At the r²SCAN level, (100) cleavage with Si replacing Cu atoms at the fracture plane in Cu (No. 225) (Si coverage 3.92 atoms nm⁻² or 1 per 4 primitive 1×1 cells of the plane, no net cell charge, cut through a 1.79 Å interlayer gap, Si embedded in the bulk before separation) (remark: estimated from the stress that remains) shows an elongation along the sheet normal of 0.01 angstrom.
At the r²SCAN level, (111) cleavage with Te replacing Al atoms at the fracture plane in Al (No. 225) (Te coverage 3.63 atoms nm⁻² or 1 per 4 primitive 1×1 cells of the plane, no net cell charge, cut through a 2.30 Å interlayer gap, Te embedded in the bulk before separation) (remark: the guests' form in the crystal is probably only metastable; estimated from the stress that remains) shows an elongation along the sheet normal of 0.37 angstrom.